DFT results

crystal  system  method  remark  result
a-In-Ga-O (cation ratio In:Ga = 2:1)  O atom (bonded to 2 In and 1 Ga; 2.66 Å from the defect) at an O vacancy holding two H (charge 0; as two H on metals; the missing O was bonded to 4 In; nearest metals In at 2.2 Å, In at 2.2 Å, In at 2.3 Å, In at 2.4 Å and Ga at 3.7 Å)  r2SCAN  not checked against measurements; a learned potential made the glass; with the core hole its sign may differ  initial-state contribution to the O 1s binding energy shift from the average over O atoms in the defect-free film -0.11 eV; initial-state ΔBE(O 1s) vs. the same atom without the defect -0.01 eV
amorphous In-Ga oxide (In:Ga = 1:2)  O atom (bonded to 3 Ga; 2.71 Å from the defect) at interstitial H (charge +1; as a hydroxyl; nearest metals Ga at 2.4 Å, Ga at 2.5 Å, In at 2.6 Å, Ga at 2.9 Å and In at 3.3 Å)  r2SCAN  not checked against measurements; a learned potential made the glass; includes a lasting rearrangement of the glass; without the cell's charged background, about 0.2 eV higher per unit of positive charge; with the core hole its sign may differ  initial-state contribution to the O 1s binding energy shift from the average over O atoms in the defect-free film 0.03 eV; initial-state ΔBE(O 1s) vs. the same atom without the defect -0.04 eV
amorphous 1:4:1 indium-gallium-zinc oxide  O atom (bonded to 2 In and 1 Ga; 3.26 Å from the defect) at interstitial H (charge -1; as a hydroxyl; nearest metals Ga at 2.4 Å, Zn at 2.4 Å, Ga at 2.5 Å, Ga at 2.5 Å and In at 2.8 Å)  r2SCAN  not checked against measurements; a learned potential made the glass; metals trap two of the electrons, and in HSE06 such forms are almost never as stable as charge +1; without the cell's charged background, about 0.2 eV higher per unit of positive charge; with the core hole its sign may differ  initial-state contribution to the O 1s binding energy shift from the average over O atoms in the defect-free film -0.48 eV; initial-state ΔBE(O 1s) vs. the same atom without the defect -0.39 eV
a-In-Ga-O (cation ratio In:Ga = 3:1)  O atom (bonded to 3 In and 1 Ga; 3.35 Å from the defect) at an O vacancy with one H 3.7 Å away (charge -1; as H on metal; the missing O was bonded to 2 In and 1 Ga; the metals nearest to the vacant site are In at 2.0 Å, In at 2.0 Å, In at 3.4 Å, In at 3.4 Å and In at 3.5 Å)  r2SCAN  not checked against measurements; a learned potential made the glass; metals trap two of the electrons, and in HSE06 such forms are almost never as stable as charge +1; without the cell's charged background, about 0.2 eV higher per unit of positive charge; with the core hole its sign may differ  initial-state contribution to the O 1s binding energy shift from the average over O atoms in the defect-free film -0.29 eV; initial-state ΔBE(O 1s) vs. the same atom without the defect -0.01 eV
a-In-Zn-O (cation ratio In:Zn = 2:1)  O atom (bonded to 2 In and 1 Zn; 2.83 Å from the defect) at an O vacancy (charge 0; the missing O was bonded to 3 In and 1 Zn; nearest metals In at 1.2 Å, In at 2.2 Å, In at 2.4 Å, Zn at 2.6 Å and In at 3.6 Å)  r2SCAN  not checked against measurements; a learned potential made the glass; it may ionize in a larger cell; with the core hole its sign may differ  initial-state contribution to the O 1s binding energy shift from the average over O atoms in the defect-free film -0.48 eV; initial-state ΔBE(O 1s) vs. the same atom without the defect 0.21 eV
amorphous In-Ga oxide (In:Ga = 1:5)  O atom (bonded to 3 Ga; 3.60 Å from the defect) at an O vacancy holding two H (charge 0; as two H on metals; the missing O was bonded to 1 In and 2 Ga; nearest metals Ga at 2.0 Å, In at 2.0 Å, Ga at 2.4 Å, Ga at 3.0 Å and Ga at 3.2 Å)  r2SCAN  not checked against measurements; a learned potential made the glass; with the core hole its sign may differ  initial-state contribution to the O 1s binding energy shift from the average over O atoms in the defect-free film -0.10 eV; initial-state ΔBE(O 1s) vs. the same atom without the defect -0.37 eV
amorphous 2:3:1 indium-gallium-zinc oxide  O atom (bonded to 1 Ga and 2 Zn; 3.53 Å from the defect) at an O vacancy (charge 0; the missing O was bonded to 1 In and 2 Ga; nearest metals In at 1.3 Å, Ga at 1.8 Å, Ga at 2.4 Å, In at 3.3 Å and Zn at 3.5 Å)  r2SCAN  not checked against measurements; a learned potential made the glass; with the core hole its sign may differ  initial-state contribution to the O 1s binding energy shift from the average over O atoms in the defect-free film -0.16 eV; initial-state ΔBE(O 1s) vs. the same atom without the defect -0.04 eV
a-Ga-Zn-O (cation ratio Ga:Zn = 5:1)  O atom (bonded to 2 Ga and 2 Zn; 3.89 Å from the defect) at an O vacancy holding one H (charge +1; as H on metal; the missing O was bonded to 3 Ga; nearest metals Ga at 1.9 Å, Ga at 2.0 Å, Ga at 2.3 Å, Ga at 3.4 Å and Ga at 3.4 Å)  r2SCAN  not checked against measurements; a learned potential made the glass; without the cell's charged background, about 0.2 eV higher per unit of positive charge; with the core hole its sign may differ  initial-state contribution to the O 1s binding energy shift from the average over O atoms in the defect-free film 0.76 eV; initial-state ΔBE(O 1s) vs. the same atom without the defect 0.41 eV
amorphous In-Zn oxide (In:Zn = 1:5)  O atom (bonded to 4 Zn; 3.54 Å from the defect) at an O vacancy holding one H (charge +1; as H on metal; the missing O was bonded to 1 In and 3 Zn; nearest metals Zn at 2.1 Å, Zn at 2.2 Å, Zn at 2.4 Å, In at 2.4 Å and Zn at 3.1 Å)  r2SCAN  not checked against measurements; a learned potential made the glass; without the cell's charged background, about 0.2 eV higher per unit of positive charge; with the core hole its sign may differ  initial-state contribution to the O 1s binding energy shift from the average over O atoms in the defect-free film -0.07 eV; initial-state ΔBE(O 1s) vs. the same atom without the defect -0.13 eV
low-density non-crystalline InGaZnO$_{4}$ (mass density 5.53 g/cm³)  O atom (bonded to 1 In, 1 Ga and 2 Zn; 2.57 Å from the defect) at an O vacancy holding one H (charge -1; as H on metal; the missing O was bonded to 3 In and 1 Zn; nearest metals Zn at 2.1 Å, In at 2.3 Å, In at 2.5 Å, In at 2.5 Å and In at 2.8 Å)  r2SCAN  not checked against measurements; a learned potential made the glass; it may ionize in a larger cell; metals trap two of the electrons, and in HSE06 such forms are almost never as stable as charge +1; without the cell's charged background, about 0.2 eV higher per unit of positive charge; with the core hole its sign may differ  initial-state contribution to the O 1s binding energy shift from the average over O atoms in the defect-free film -0.12 eV; initial-state ΔBE(O 1s) vs. the same atom without the defect -0.04 eV
amorphous 3:2:1 indium-gallium-zinc oxide  O atom (bonded to 2 In and 1 Ga; 3.88 Å from the defect) at interstitial H (charge -1; as H on metal; nearest metals Ga at 1.7 Å, Zn at 1.7 Å, Ga at 2.4 Å, In at 2.9 Å and In at 2.9 Å)  r2SCAN  not checked against measurements; a learned potential made the glass; usually not the lowest form at this charge; without the cell's charged background, about 0.2 eV higher per unit of positive charge; with the core hole its sign may differ  initial-state contribution to the O 1s binding energy shift from the average over O atoms in the defect-free film -0.53 eV; initial-state ΔBE(O 1s) vs. the same atom without the defect -0.20 eV
amorphous 1:2:1 indium-gallium-zinc oxide  O atom (bonded to 1 In, 2 Ga and 1 Zn; 3.28 Å from the defect) at an O vacancy (charge 0; the missing O was bonded to 2 In, 1 Ga and 1 Zn; nearest metals Zn at 1.7 Å, In at 2.1 Å, In at 2.1 Å, Ga at 2.5 Å and In at 3.3 Å)  r2SCAN  not checked against measurements; a learned potential made the glass; with the core hole its sign may differ  initial-state contribution to the O 1s binding energy shift from the average over O atoms in the defect-free film -0.01 eV; initial-state ΔBE(O 1s) vs. the same atom without the defect -0.10 eV
amorphous 1:3:6 indium-gallium-zinc oxide  O atom (bonded to 2 In and 1 Zn; 2.59 Å from the defect) at an O vacancy with one H 2.4 Å away (charge -1; as H on metal; the missing O was bonded to 2 In, 1 Ga and 1 Zn; the metals nearest to the vacant site are In at 1.7 Å, Ga at 1.9 Å, Zn at 2.3 Å, In at 2.6 Å and Zn at 3.4 Å)  r2SCAN  not checked against measurements; a learned potential made the glass; it may ionize in a larger cell; metals trap two of the electrons, and in HSE06 such forms are almost never as stable as charge +1; without the cell's charged background, about 0.2 eV higher per unit of positive charge; with the core hole its sign may differ  initial-state contribution to the O 1s binding energy shift from the average over O atoms in the defect-free film -0.44 eV; initial-state ΔBE(O 1s) vs. the same atom without the defect -0.10 eV
a-Ga-Zn-O (cation ratio Ga:Zn = 1:1)  O atom (bonded to 2 Ga and 1 Zn; 2.74 Å from the defect) at an O vacancy (charge +2; the missing O was bonded to 2 Ga and 1 Zn; nearest metals Ga at 2.7 Å, Ga at 3.2 Å, Ga at 3.3 Å, Zn at 3.4 Å and Ga at 3.5 Å)  r2SCAN  not checked against measurements; a learned potential made the glass; includes a lasting rearrangement of the glass; without the cell's charged background, about 0.2 eV higher per unit of positive charge; with the core hole its sign may differ  initial-state contribution to the O 1s binding energy shift from the average over O atoms in the defect-free film 0.30 eV; initial-state ΔBE(O 1s) vs. the same atom without the defect 0.21 eV
a-In-Zn-O (cation ratio In:Zn = 5:1)  O atom (bonded to 4 In; 2.61 Å from the defect) at interstitial H (charge -1; as H on metal; nearest metals In at 1.8 Å, In at 2.2 Å, In at 2.8 Å, In at 3.0 Å and In at 3.3 Å)  r2SCAN  not checked against measurements; a learned potential made the glass; the structure isn't a minimum in HSE06; usually not the lowest form at this charge; without the cell's charged background, about 0.2 eV higher per unit of positive charge; with the core hole its sign may differ  initial-state contribution to the O 1s binding energy shift from the average over O atoms in the defect-free film -0.25 eV; initial-state ΔBE(O 1s) vs. the same atom without the defect -0.39 eV
amorphous 2:1:2 indium-gallium-zinc oxide  O atom (bonded to 2 Ga and 1 Zn; 3.21 Å from the defect) at an O vacancy holding one H (charge -1; as H on metal; the missing O was bonded to 1 In, 1 Ga and 1 Zn; nearest metals Ga at 1.5 Å, Zn at 1.9 Å, In at 2.0 Å, Zn at 3.4 Å and Zn at 3.7 Å)  r2SCAN  not checked against measurements; a learned potential made the glass; it may ionize in a larger cell; metals trap two of the electrons, and in HSE06 such forms are almost never as stable as charge +1; without the cell's charged background, about 0.2 eV higher per unit of positive charge; with the core hole its sign may differ  initial-state contribution to the O 1s binding energy shift from the average over O atoms in the defect-free film -0.08 eV; initial-state ΔBE(O 1s) vs. the same atom without the defect 0.23 eV
amorphous 4:1:1 indium-gallium-zinc oxide  O atom (bonded to 2 In, 1 Ga and 1 Zn; 3.07 Å from the defect) at an O vacancy (charge +2; the missing O was bonded to 3 In; nearest metals In at 2.3 Å, In at 2.4 Å, In at 2.8 Å, In at 3.6 Å and In at 3.6 Å)  r2SCAN  not checked against measurements; a learned potential made the glass; includes a lasting rearrangement of the glass; without the cell's charged background, about 0.2 eV higher per unit of positive charge; with the core hole its sign may differ  initial-state contribution to the O 1s binding energy shift from the average over O atoms in the defect-free film 0.41 eV; initial-state ΔBE(O 1s) vs. the same atom without the defect 0.49 eV
a-In-Zn-O (cation ratio In:Zn = 1:2)  O atom (bonded to 1 In and 3 Zn; 2.65 Å from the defect) at interstitial H (charge -1; as H on metal; nearest metals Zn at 1.7 Å, Zn at 1.7 Å, Zn at 2.6 Å, Zn at 2.7 Å and Zn at 2.9 Å)  r2SCAN  not checked against measurements; a learned potential made the glass; usually not the lowest form at this charge; includes a lasting rearrangement of the glass; without the cell's charged background, about 0.2 eV higher per unit of positive charge; with the core hole its sign may differ  initial-state contribution to the O 1s binding energy shift from the average over O atoms in the defect-free film -0.08 eV; initial-state ΔBE(O 1s) vs. the same atom without the defect -0.04 eV
a-Ga-Zn-O (cation ratio Ga:Zn = 1:2)  O atom (bonded to 4 Zn; to 3 Zn without the defect; 3.29 Å from the defect) at an O vacancy with one H 3.9 Å away (charge -1; as H on metal; the missing O was bonded to 4 Zn; the metals nearest to the vacant site are Zn at 1.6 Å, Zn at 1.8 Å, Zn at 1.9 Å, Zn at 2.1 Å and Zn at 2.9 Å)  r2SCAN  not checked against measurements; a learned potential made the glass; it may ionize in a larger cell; metals trap two of the electrons, and in HSE06 such forms are almost never as stable as charge +1; without the cell's charged background, about 0.2 eV higher per unit of positive charge; with the core hole its sign may differ  initial-state contribution to the O 1s binding energy shift from the average over O atoms in the defect-free film -0.28 eV; initial-state ΔBE(O 1s) vs. the same atom without the defect 0.50 eV
amorphous 10:1:1 indium-gallium-zinc oxide  O atom (bonded to 3 In; 3.04 Å from the defect) at an O vacancy with one H 3.1 Å away (charge -1; as H on metal; the missing O was bonded to 4 In; the metals nearest to the vacant site are In at 1.7 Å, In at 1.9 Å, In at 2.2 Å, In at 3.1 Å and In at 3.7 Å)  r2SCAN  not checked against measurements; a learned potential made the glass; it may ionize in a larger cell; metals trap two of the electrons, and in HSE06 such forms are almost never as stable as charge +1; without the cell's charged background, about 0.2 eV higher per unit of positive charge; with the core hole its sign may differ  initial-state contribution to the O 1s binding energy shift from the average over O atoms in the defect-free film -0.61 eV; initial-state ΔBE(O 1s) vs. the same atom without the defect -0.07 eV
a-Ga-Zn-O (cation ratio Ga:Zn = 1:5)  O atom (bonded to 2 Ga and 1 Zn; 3.01 Å from the defect) at an O vacancy holding one H (charge -1; as H on metal; the missing O was bonded to 2 Ga and 1 Zn; nearest metals Ga at 1.4 Å, Ga at 1.6 Å, Zn at 1.7 Å, Zn at 3.2 Å and Zn at 3.3 Å)  r2SCAN  not checked against measurements; a learned potential made the glass; it may ionize in a larger cell; metals trap two of the electrons, and in HSE06 such forms are almost never as stable as charge +1; without the cell's charged background, about 0.2 eV higher per unit of positive charge; with the core hole its sign may differ  initial-state contribution to the O 1s binding energy shift from the average over O atoms in the defect-free film -0.31 eV; initial-state ΔBE(O 1s) vs. the same atom without the defect -0.33 eV
a-Ga-Zn-O (cation ratio Ga:Zn = 2:1)  O atom (neighbours Ga at 1.81 Å (which has 4 O), Ga at 1.84 Å (5 O), Zn at 2.06 Å (4 O)), defect-free quenched configuration #8  r2SCAN  not checked against measurements; a learned potential made the glass  initial-state contribution to the O 1s binding energy shift from the average over O atoms in the defect-free film -0.14 eV
Ga$_{2}$O$_{3}$ with an amorphous structure  O atom (bonded to 3 Ga; 2.82 Å from the defect) at an O vacancy holding one H (charge +1; as H on metal; the missing O was bonded to 3 Ga; nearest metals Ga at 1.9 Å, Ga at 2.2 Å, Ga at 2.2 Å, Ga at 3.2 Å and Ga at 3.4 Å)  r2SCAN  not checked against measurements; a learned potential made the glass; without the cell's charged background, about 0.2 eV higher per unit of positive charge; with the core hole its sign may differ  initial-state contribution to the O 1s binding energy shift from the average over O atoms in the defect-free film 0.61 eV; initial-state ΔBE(O 1s) vs. the same atom without the defect 0.40 eV
a-In-Ga-O (cation ratio In:Ga = 1:1)  O atom (bonded to 2 In and 1 Ga; 2.87 Å from the defect) at an O vacancy with one H 2.6 Å away (charge -1; as H on metal; the missing O was bonded to 2 In and 1 Ga; the metals nearest to the vacant site are Ga at 1.6 Å, In at 1.9 Å, In at 2.0 Å, Ga at 3.6 Å and In at 3.7 Å)  r2SCAN  not checked against measurements; a learned potential made the glass; metals trap two of the electrons, and in HSE06 such forms are almost never as stable as charge +1; without the cell's charged background, about 0.2 eV higher per unit of positive charge; with the core hole its sign may differ  initial-state contribution to the O 1s binding energy shift from the average over O atoms in the defect-free film -0.01 eV; initial-state ΔBE(O 1s) vs. the same atom without the defect -0.12 eV